Computed values

r2SCAN+SOC run on Zn2C3 (C2/m) finished: orientationally averaged effective hole mass (harmonic average) = 0.509 m₀
TASK run on SrSnTe2 (Cm) finished: orientationally averaged effective hole mass (harmonic average) = 0.182 m₀
GAM run on NaLuAs2O6 (R3) finished: orientationally averaged effective hole mass (harmonic average) = 1.515 m₀
rev-vdW-DF2+U run on Cu2CrS4 (I-42m) finished: orientationally averaged effective hole mass (harmonic average) = 0.745 m₀
DFT (r2SCAN) run on NaRb2TlF6 (R-3) (remark: doubtful) finished: orientationally averaged effective hole mass (harmonic average) = 6.951 m₀
MS-PBEl run on Ga2STe2 (I4_1md) finished: orientationally averaged effective hole mass (harmonic average) = 0.289 m₀
DFT (r2SCAN) run on Al3P2As (P3m1) finished: orientationally averaged effective hole mass (harmonic average) = 0.335 m₀
TASK run on Cs2GeF2Cl4 (I4/mmm) (remark: doubtful) finished: orientationally averaged effective hole mass (harmonic average) = 1.861 m₀
DFT-PBEsol run on Na2SrSiO4 (I-42m) finished: orientationally averaged effective hole mass (harmonic average) = 3.647 m₀, arithmetic mean of the Voigt and Reuss shear moduli = 26.58 GPa, VRH-averaged elastic modulus E = 71.38 GPa, c11 = 160.1 GPa, c12 = 6.35 GPa
mBEEF run on InGeAsS (P3m1) finished: orientationally averaged effective hole mass (harmonic average) = 0.352 m₀
DFT-PBEsol run on Mg2CdHgTe4 (I-4) finished: orientationally averaged effective hole mass (harmonic average) = 0.244 m₀, arithmetic mean of the Voigt and Reuss shear moduli = 12.60 GPa, VRH-averaged elastic modulus E = 34.09 GPa, c11 = 48.28 GPa, c12 = 33.26 GPa
HSE06+D3(BJ) run on Ga2TeSH2 (P1) finished: orientationally averaged effective hole mass (harmonic average) = 2.600 m₀, highest Γ-point phonon frequency of the simulation cell = 4276 cm^-1
EV93 run on Sr2HfZr2O8 (C2/m) finished: orientationally averaged effective hole mass (harmonic average) = 2.460 m₀
DFT-PBEsol run on ScTiNO2 (I2_12_12_1) finished: orientationally averaged effective hole mass (harmonic average) = 0.849 m₀
GAM run on Cs5AuO2Te (P4/mmm) (remark: doubtful) finished: orientationally averaged effective hole mass (harmonic average) = 2.007 m₀
DFT (r2SCAN) run on In7P3As4 (R3m) finished: orientationally averaged effective hole mass (harmonic average) = 0.085 m₀
rVV10 run on Bi4S4I3Cl (Cm) (remark: doubtful) finished: orientationally averaged effective hole mass (harmonic average) = 1.339 m₀
mBJ run on FrTl2TaO4 (I-42m) finished: orientationally averaged effective hole mass (harmonic average) = 0.962 m₀
DFT-PBEsol run on Ba2GeO4 (Ama2) (remark: doubtful) finished: orientationally averaged effective hole mass (harmonic average) = 1.628 m₀
DFT (r2SCAN) run on La4SeS3Cl4 (Pm) finished: orientationally averaged effective hole mass (harmonic average) = 0.801 m₀, highest Γ-point phonon frequency of the simulation cell = 262.6 cm^-1, mixing enthalpy with respect to Pnma LaSeCl and Pnma LaSCl = 3.429 meV/atom
r2SCAN+D3(BJ) run on K3AgO2 (Ibam) (remark: doubtful) finished: orientationally averaged effective hole mass (harmonic average) = 5.008 m₀
r2SCAN+D3(BJ)-ATM run on Na3AgBr3I (Cm) (remark: doubtful) finished: orientationally averaged effective hole mass (harmonic average) = 3.236 m₀
PBEsol+U run on MgVO2 (C2/m) (remark: doubtful) finished: orientationally averaged effective hole mass (harmonic average) = 3.232 m₀
DFT-PBEsol run on ZrPbO4 (I4_1md) finished: orientationally averaged effective hole mass (harmonic average) = 1.860 m₀, arithmetic mean of the Voigt and Reuss shear moduli = 66.73 GPa, VRH-averaged elastic modulus E = 177.1 GPa, c11 = 334.1 GPa, c12 = 9.10 GPa